## interstitial F diffusion along the Σ3 (112)[1-10] symmetric tilt boundary of CsCl-type IrAl
RPBE results
remark: not checked against measurements
defect segregation energy, E_seg, from the IrAl bulk to the boundary (negative for attraction): -1.95 eV

## diffusion of the Ir vacancy along the coincidence interface of IrAl(110) with Ta-terminated WC-type TaN(0001), commensurate 9:16 interface supercell, rotated 5.9°, TaN strained -0.4%/-4.2%
DFT-r2SCAN results
remark: this method missed its lab check; an idealized interface
defect segregation energy, E_seg, from the IrAl bulk to the boundary (negative for attraction): 1.03 eV